Calculated properties

The reaction In(CH3)3(g) + H* → In(CH3)2* + CH4(g) (exchange with a surface group; the molecule's C atom bonds to the surface group's H atom, and the rest of the molecule stays on the surface) at a surface N adatom on InN(0001) 2×2 (N adatoms, H-covered) (1.30 nm² simulation cell) was studied in transition-state theory on rev-vdW-DF2//r2SCAN+rVV10 (remark: not checked against measurements), where its log10(rate/s⁻¹) per free site from the gas at 1 Torr, 400 °C equals -3.2, its log10(rate/s⁻¹) per free site from the gas at 1 Torr, 550 °C equals -2.5, its log10(rate/s⁻¹) per free site from the gas at 1 Torr, 700 °C equals -1.9, its log10 k$_{ads}$→TS (k in s⁻¹) at 400 °C equals 5.9, its log10 k$_{ads}$→TS (k in s⁻¹) at 550 °C equals 7.1 and its log10 k$_{ads}$→TS (k in s⁻¹) at 700 °C equals 8.0.
Within r2SCAN, interstitial C next to interstitial H in diamond cubic Si (Fd-3m) (net spin 1 μB at charge 0 and 0 μB at charge -1) (remark: one charge would lose its carrier to a band; such values missed their lab check) is found to have a reorganization energy in charge state 0, from the optimized geometry of charge state -1 of 0.18 eV, a HR factor, q = 0, starting at the q = -1 geometry of 9.8, an effective harmonic phonon energy of the q = 0 potential energy curve in the 0/-1 configuration coordinate diagram of 18 meV, a reorganization energy in charge state -1, from the optimized geometry of charge state 0 of 0.12 eV, a HR factor, q = -1, starting at the q = 0 geometry of 7.1 and an effective harmonic phonon energy of the q = -1 potential energy curve in the 0/-1 configuration coordinate diagram of 16 meV.
Within r2SCAN-D4//ωB97X-D3(BJ), gaseous BH2(OtBu) (name: (tert-butoxy)borane) (remark: not checked against measurements) is found to have a vertical ionization energy of 9.93 eV and a first adiabatic ionization energy of 9.31 eV.
the H$_3$PO$_4$-promoted aqueous hydrolysis of the Si–O bond in the borosilicate glass model cluster Si(OH)$_3$–OB(OH)$_2$ (1 M etchant, 3 more waters treated explicitly, associative channel) was studied in ωB97M-V/C-PCM//B3LYP-D4 (remark: this method missed its lab check), where its ΔG‡ at 25 °C (maximum rise in G from the reactants or any prior minimum) equals 72.6 kJ/mol and its log10 of the reaction rate per bond in 1/s from the Eyring equation at 25 °C with 1 M etchant equals 0.1.
the gas-phase abstraction Rh(acac)(cod) + H → Rh(CH3C(O)CHC(CH2)O)(cod) + H2 (acac: acetylacetonate, cod: 1,5-cyclooctadiene) was studied in ωB97M-V//ωB97X-D3(BJ) (remark: this method missed its lab check on activation energies), where its ΔH‡ (298 K, doublet path, vs. separated reactants) equals 29.3 kJ/mol.
a Pca2_1 ZrO$_2$ (001) slab in vacuum (2 cation layers) (polar c axis, 1 F⁻ adsorbed on the positive surface and 1 O replaced by F on the negative surface per 27 Å² cell, faces labeled by the as-cut polarization) was studied in LDA on r2SCAN+rVV10 geometries (remark: not checked against measurements; the film left that phase as it relaxed, and what it became depends on the search; rough, as the bare film leaves this phase), where its total-energy change from the pristine slab per charge pair introduced at the surfaces, with HF as reactant and H$_2$O as product (negative = exothermic) equals -2.179 eV.
Within r2SCAN+rVV10, the reaction Si-O + H2O → Si-OH + H-O of one molecule with one Si-O bond in phosphosilicate glass (PSG) with P:Si = 1:8 (Si$_{32}$P$_4$O$_{74}$ model) (saddle-point geometry for one typical bond, originally r(Si–O) = 1.6 Å, θ(Si–O–Si) = 161°, CN(attacked Si) = 4 O, CN(leaving O) = 2 Si) (remark: the glass is a bond-switching model) is found to have a magnitude of the imaginary frequency with all other glass atoms fixed of 99 cm^-1, a Si···O separation of the attacked centre and the leaving atom of 1.95 angstrom, a distance between the attacked Si and the O of the molecule of 1.71 angstrom, a r(O_mol···H_transferred) of 1.76 angstrom and a distance of the transferred hydrogen atom from the leaving oxygen atom of 1.00 angstrom.
A hafnium–fluorine defect pair (Hf$_\text{In}$–F$_\text{i}$) in indium gallium zinc oxide (P2/m) (row-type Ga/Zn order, net charge 0, at the In position surrounded by 6 O between 2.17 and 2.23 Å away) was studied in r2SCAN, where its QTAIM charge of a single In atom 5.0 Å away from the defect centre equals 1.94 e.
Within PBEsol ΔSCF on r2SCAN+rVV10 geometries, a surface Mo atom (bonded to H, 2 O and 10 Mo; 1.1 Å below the adsorbate-free surface's top heavy atom) beside adsorbed atomic H on O-covered Mo(110) (0.50 ML, threefold sites, 2×1) (areal coverage of 0.89 per square nanometer) is found to have a Mo 3d5/2 core-level binding energy (CLBE, Fermi-level reference, aligned to one measured peak) of 228.26 eV and a Mo 3d5/2 relative binding energy (substrate line set to zero) of 0.36 eV.
rock-salt-structured MgO with Mg-site Be substitution (1 in 16 f.u.) ((111) thin film, -1% in-plane biaxial strain, Cm symmetry) was studied in r2SCAN+rVV10 (remark: not checked against measurements), where its strain energy relative to the unstrained cell equals 2.9 meV per formula unit and its ⟨σ$_∥$⟩ (tension positive) equals -3.2 GPa.
MoO2Cl2 adsorbed on a full inhibitor layer of bis(dimethylamino)dimethylsilane (bound by SiMe2(NMe2)2 + H* → SiC4H12N* + C2H7N; 2.1 per nm²), less one molecule per cell, on a-SiO$_2$ with an OH site density of 4.1 sites/nm² (1.45 nm² periodic slab model) was studied in HSE06-D3(BJ)//r2SCAN+rVV10 (remark: not checked against measurements; a better pose may have been missed; one patch of a glass that a learned potential made; the reference layer relaxed to a lower form; the slab has a lower form), where its E$_{ads}$ of the molecule (negative = bound) equals -0.70 eV.
Within rev-vdW-DF2, the elementary step *Al(CH$_3$CH(CH$_2$)CH$_3$)3F → *Al(CH$_3$CH(CH$_2$)CH$_3$)3 + *F over the Al-terminated Al$_3$Ta (110) facet is found to have a transition-state Al–F bond length for the bond being broken of 3.18 angstrom, a TS imaginary mode frequency with a frozen slab (absolute value) of 125 cm^-1, a net Bader charge on the adsorbate in the activated complex of -1.10 e and a ΔE$_{ZPE}$‡ for the forward reaction of -0.02 eV.
Antisite mixing between the sublattices of vanadium trialuminide (I4/mmm) (D0_22 phase, LRO parameter η = 0.00, 1 = fully ordered, 0 = fully disordered) was studied in PBEsol (remark: a cell changed shape, which a film might not allow), where its root-mean-square displacement of atoms from their ideal lattice positions equals 0.11 angstrom and its largest principal strain against the perfect crystal at equal volume (in any cell, uncertain by up to 2 points) equals 6.4 %.
The band of the wag of CH2 bonded to two C (one mode per cell) at the reacting site after the step N-H* + Si(nPr)Cl3 → N-Si(nPr)Cl2* + HCl on (0001) surface of β-Si$_3$N$_4$ bearing 6.0 NH$_2$ and 6.0 NH per square nanometer (slab model with a cell area of 1.5 nm²) was studied in rev-vdW-DF2 (remark: not checked against measurements; the product may have lower forms), where its infrared intensity per cell for polarization perpendicular to the surface equals 1.4 km/mol.
The ligand transfer F* + BBr3 → Br* + BFBr2, which hands Br to a top Hf atom (originally bonded to 5 F and 3 O) on fluorinated m-HfO$_2$($\bar{1}$11) with 18.3 F/nm² (in-plane supercell area: 1.31 nm2) was studied in r2SCAN+rVV10 (remark: this method missed its lab check on barriers; a lower path may exist; a surface atom is also pulled from its site; the product has a lower form; the starting site has a lower form; the surface is metastable, as it has a lower form), where its effective activation energy E$_a$,eff (largest uphill climb from any state to a later one, desorption included) equals 0.90 eV.
the elementary step cyclo[CCH(O)CHCH$_2$CHCH]* → cyclo[CCH(O)CHCHCHCH]* + H* on the Ir(211) surface was studied in rev-vdW-DF2 (remark: not checked against measurements), where its ΔE$_{rxn}$ (species adsorbed separately) equals -0.39 eV.
Within B2GP-PLYP-D3(BJ)//ωB97X-D3(BJ), the gas-phase ion-pair formation e⁻ + SiH2(SMe) → SiH(SMe)⁺ + H⁻ + e⁻ (remark: not checked against measurements) is found to have a thermochemical threshold at 0 K of 10.09 eV.
Within r2SCAN, a free-standing 3.07 nm thick (111) film of CoSi2 (Fm-3m) (30 atomic layers, both faces Si-terminated and cut 0.77 Å above the next Co layer, with 8.2 H atoms/nm² adsorbed in an ordered layer on the top face) is found to have a density of states at the Fermi energy per conductor atom of 0.346 states/(eV atom).
a 3-atom Ta cluster on bare Ge(100), with buckled dimers (p(2×2)) (lowest form found, including any reaction with the surface) was studied in PBEsol (remark: the same calculation in r2SCAN+rVV10 missed its lab check; may include a change of the surface itself; an atom lies within the surface; it reacts with the surface, and a lower structure may well be missing), where its energy released per atom when isolated adatoms aggregate into the cluster (positive if exothermic) equals 0.80 eV, its formation energy per atom relative to the bulk metal equals 0.82 eV and its binding energy per atom relative to free atoms (positive = bound) equals 8.11 eV.
Within PBEsol + Boltzmann transport with a constant relaxation time, Y2Au2Sn (P42/mnm) (r2SCAN structure) (remark: the same calculation in r2SCAN missed its lab check on Hall coefficients for a constant mean free path; so anisotropic that a polycrystal's value can lie far from the mean) is found to have an initial slope dρ_H/dB of the ordinary Hall resistivity for B ∥ a at 295 K (negative if electron-like) of -2.62 ×10⁻¹⁰ m³/C, an ordinary Hall coefficient R$_0$ in the low-field limit (T = 295 K, H ∥ c, negative for electrons) of 2.85 ×10⁻¹⁰ m³/C and an ordinary R$_H$ at 295 K (low-field limit, directional average, negative if electron-like) of -0.799 ×10⁻¹⁰ m³/C.
Within ωB97M-V/SMD//B3LYP-D4, hydrolysis of the Si–N bond in the silicon nitride cluster model Si(NH$_2$)$_2$F-N(SiH$_3$)$_2$ by water in aqueous solution (microsolvated by 3 additional waters, in pure water, associative channel) (remark: this method missed its lab check; the change with temperature is unreliable; probably overstates the barrier, as another protonated group would leave first; ωB97M-V's Si-N barriers are far below those from measured etch rates) is found to have a ΔG‡ at 80 °C (maximum rise in G from the reactants or any prior minimum) of 79.6 kJ/mol, a common logarithm of the transition-state theory (TST) rate per bond per second in pure water at 80 °C of 1.1, a ΔG‡ at 160 °C (maximum rise in G from the reactants or any prior minimum) of 98.1 kJ/mol and a common logarithm of the transition-state theory (TST) rate per bond per second in pure water at 160 °C of 1.1.
Within CCSD(T)//ωB97X-D3(BJ), the gas-phase ion-pair formation e⁻ + HfOI2 → HfI2⁺ + O⁻ + e⁻ (remark: not checked against measurements) is found to have a thermochemical threshold at 0 K of 13.38 eV.
the gas-phase reaction AuBr → Au + Br was studied in ωB97M(2)//PBE0-D3(BJ) (remark: not checked against measurements), where its bond dissociation enthalpy at 298 K equals 256.7 kJ/mol.
Within HSE06 on r2SCAN geometries, an O atom (bonded to 2 In and 2 Zn at 1.95 to 2.11 Å) in amorphous phase of In-Ga-Zn-O with 2:1:1 cation stoichiometry (sample 1, generated by quenching, no defect introduced) (remark: such values missed their lab check; a learned potential made the glass) is found to have a ¹⁷O QCC (C_Q) of 2.36 MHz.